phonons at Γ and the response to a field (r²SCAN+rVV10) run on MgSnP2 in I-42d, No. 122 finished: static permittivity, as AMSET was given it = 10.6, polar phonon's effective energy = 43 meV
phonons at Γ and the response to a field (r²SCAN) run on cubic Hf3N4 in I-43d finished: static permittivity, as AMSET was given it = 41.0, polar phonon's effective energy = 74 meV
phonons at Γ and the response to a field (r²SCAN+rVV10) run on Pb2Te3 in C2/c, No. 15 finished: static permittivity, as AMSET was given it = 75.1, polar phonon's effective energy = 12 meV
phonons at Γ and the response to a field (r²SCAN+rVV10) run on sulvanite-type copper tantalum selenide in P-43m, No. 215 finished: static permittivity, as AMSET was given it = 7.0, polar phonon's effective energy = 32 meV
phonons at Γ and the response to a field (r²SCAN) run on Ba4In2Te2Se5 in P4/mbm finished: static permittivity, as AMSET was given it = 14.2, polar phonon's effective energy = 18 meV
phonons at Γ and the response to a field (r²SCAN) run on Mg2InSbN4 in Pc, No. 7, temperature: 900, bands: hse06, carriers: electrons, doping: 19 finished: static permittivity, as AMSET was given it = 9.5, polar phonon's effective energy = 78 meV
phonons at Γ and the response to a field (r²SCAN+U) run on La2MgTiO6 in P21/c finished: static permittivity, as AMSET was given it = 31.0, polar phonon's effective energy = 65 meV
phonons at Γ and the response to a field (r²SCAN+rVV10) run on Al2BiP in I-42d, No. 122 finished: static permittivity, as AMSET was given it = 12.7, polar phonon's effective energy = 46 meV